Simulation summary

formula	symmetry	theory	remark	result
orthorhombic intermetallic Mg2Au	Pnma, orthorhombic	r2SCAN	-	theoretical density 7.16 g/cm3; formation energy with respect to competing phases -22 meV per atom; cohesion energy 2.80 eV per atom; electronic density of states at the Fermi level N(EF) 0.34 per eV per atom
trigonal intermetallic Li3Sn	P3m1, trigonal	r2SCAN, for the best-conducting or the mean polarisation	above a zero of ε1 at 1.23 eV that is too damped to count	lowest plasmon energy for the electric field along the most conductive direction or averaged over directions 12.05 eV
avogadrite (KBF4)	Pnma	r2SCAN+rVV10	-	calculated Eg^dir 9.35 eV
tetragonal Ca2InS3 (calcium indium sulfide)	I4/mmm, tetragonal	r2SCAN+rVV10	-	formation energy per atom -1.8 eV per atom
Li3Ge2Cl7	P1	PBEsol	-	εs 19
monoclinic LiGe2O3(OH)3	Cm, monoclinic	r2SCAN	-	magnetic moment per atom 0.0 Bohr magnetons per atom
tetragonal intermetallic KBi	P4/mmm, tetragonal	vdW-DF-cx	-	formation energy per atom -0.4 eV per atom
tetragonal intermetallic LiZrPd2	P4/mmm, tetragonal	r2SCAN	-	photon-energy span of the hyperbolic band 0.00 eV; chroma 4; CIELAB L* 76; a* value 2; b* component in CIE L*a*b* color space 3; smallest principal plasma frequency ħω_p 4.30 eV